First-principles data

Ta2TiMoP4 [Pmm2]; PBEsol; bulk modulus 201 GPa
NaIn3Sb2Te2 [P-4m2]; PBEsol; bulk modulus 30 GPa
Ta2V3Cu [R-3m]; HSE06; bulk modulus 208 GPa
In3GaAlAs2Sb3 [Cm]; MACE-MPA-0+D3(BJ) (machine-learned potential); bulk modulus 52 GPa
CdHgZn4S2Te4 [C222]; Stillinger-Weber (force field); bulk modulus 64 GPa
Ti2Si3C5 [Imm2]; r²SCAN; bulk modulus 198 GPa
TiNb3 [Fm-3m]; PET-OMAD-S (machine-learned potential); bulk modulus 133 GPa
Cu3In2Ge [P6/mmm]; PBEsol; bulk modulus 96 GPa